Simulation summary

formula  theory  remark  ρ (insulator) [g cm⁻³]  insulator ε_∞
AlNbO4/ML WS2 interface  r2SCAN  a learned potential made the glass; this method failed its lab check  3.511  3.348
Al0.8Ta0.2O1.7/Si interface  r2SCAN  a learned potential made the glass; this method failed its lab check  4.182  2.951
amorphous Al0.9Si0.1O1.55 on monolayer MoS2  r2SCAN  a learned potential made the glass; this method failed its lab check  2.859  2.587
amorphous TiO2 on monolayer WS2  r2SCAN  a learned potential made the glass; this method failed its lab check  3.211  4.547
Al0.7Si0.3O1.65/ML WS2 interface  r2SCAN  a learned potential made the glass; this method failed its lab check  2.523  2.377
Al0.6Nb0.4O1.9/4H-SiC interface  r2SCAN  a learned potential made the glass  3.545  3.342
Ca0.9Hf0.1O1.1/ML WS2 interface  r2SCAN  a learned potential made the glass; this method failed its lab check  3.602  3.366
amorphous AlN on monolayer WSe2  r2SCAN  a learned potential made the glass; this method failed its lab check  2.978  4.407
Hf0.2Ti0.8O2/ML WSe2 interface  r2SCAN  a learned potential made the glass; this method failed its lab check  4.379  4.513
amorphous Sc0.9Ta0.1O1.6 on GaN  r2SCAN  a learned potential made the glass  4.354  4.284
AlN0.78O0.33/InGaP2 interface  r2SCAN  a learned potential made the glass; this method failed its lab check  3.034  3.930
amorphous TiO2 on Ge  r2SCAN  a learned potential made the glass; this method failed its lab check  3.211  4.547